First-principles data

## NaCrSe2 [P-3m1], neutral Na vacancy, 36-atom cell
TASK results
total spin magnetic moment of the cell: 26 Bohr magnetons
largest single-site spin moment (m_max): 3.490 Bohr magnetons

## HfZrNb2Sn2 [I4mm], (100) surface, 4.0 Å film
SOGGA results
computed band gap Eg: 0.00 eV